Simulation summary

When W2Ru5Ag (Amm2) is calculated with PBEsol, the lowest optical phonon at the zone centre (negative if imaginary) is 97.17 cm⁻¹, the electron-phonon coupling constant λ is 0.377 and the electrons' mean free path at 300 K is 4.919 nm.
When HfZr2SeS5 (Cm) is calculated with r²SCAN+D3(BJ), the hole mass (harmonic mean over directions) is 0.759 m_e, the highest zone-centre vibration of the computed cell is 321.0 cm⁻¹ and the energy of mixing from HfZr2Se6 and HfZr2S6 in the P-31m structure is 1.242 meV/atom.
We ran r2SCAN on Fr2AgAsCl6 (Fm-3m) (+1.2% biaxial strain in the (001) plane) and found that its lowest optical phonon at the zone centre (negative if imaginary) is 40.01 cm⁻¹, its mean electronic relative permittivity is 4.451, its long-wavelength refractive index (mean over directions) is 2.110 and its birefringence (extraordinary less ordinary index) is 0.043.
We ran MS2 on NaSnAs (P3m1) and found that its volume is 27.2 Å³ per atom.